Simulation summary

Formula; Functional; Remark; Activation barrier from the adsorbed reactant [eV]
SiH2Cl* → SiH2* + Cl* step on the Si-terminated IrSi(011) slab (axes b < a < c); optB88-vdW//rev-vdW-DF2; the same calculation in rev-vdW-DF2 missed its lab check; 0.11